formula, symmetry, system, method, remark, result, measured
cubic CrReO4, "P-43m, #215", "substitutional In on the Cr site, sublattice concentration 1/8", GGA-PBEsol, -, total spin magnetic moment of the cell 32.98 μB; largest local magnetic moment (spin contribution) 3.126 μB, -
orthorhombic HfZrSi2O8, "C222, #21", -, SevenNet-0 (machine-learned potential), -, cell volume per atom 11.8 A^3/atom, -
monoclinic CSi4, "C2/m, #12", -, PET-OMat-S (machine-learned potential), -, cell volume per atom 14.4 A^3/atom, -
TiMoN2, P-3m1, "(10-10) surface, 4.9 Å film", PET-MAD-S 1.6 (machine-learned potential), -, specific surface energy 1.95 J m⁻², -
rhombohedral PbSnSSe, "R3m, #160", -, GGA-PBE, -, cell length a 4.265 Å; c lattice constant 21.02 Å; ρ 6.573 g/cc; mean NN distance 2.953 Å; smallest interatomic separation 2.941 Å, -
hexagonal silicon carbide, "P63/mmc, #194", "(10-10) surface, 7.4 Å thick film", MACE-MPA-0 (machine-learned potential), -, specific surface energy 1.65 J m⁻², SiC (phase not stated): mean surface energy = 2.8 J/m² (ceramic)
ScLuO3, -, "(001) film, ~12 Å thick, indexed on the ordered crystal's axes", GGA-PBE, -, conduction band minimum below the vacuum level 2.11 eV, -
ScTaO4, P-1, "(010) surface, 10.2 Å film", GGA-PBEsol, -, conduction band minimum below the vacuum level 1.14 eV, -
Al2O3, R3m, under -2% of biaxial strain in the (0001) plane, GGA-PBE, -, cell length a 2.980 Å; c lattice constant 17.65 Å, -
orthorhombic OsRuB4, "Pmm2, #25", "(110) surface, 12.2 Å thick film", GGA-PBE, -, vacuum work function 5.38 eV, -
rhombohedral Si5CGe4, "R3m, #160", "(11-20) surface, 7.5 Å thick film", LDA, -, vacuum work function 5.01 eV, -
hexagonal InScS3, "P63/mmc, #194", "neutral Sc monovacancy, 30-atom simulation cell, with respect to the elemental phases", GGA-PBE, doubtful, formation enthalpy 7.41 eV, -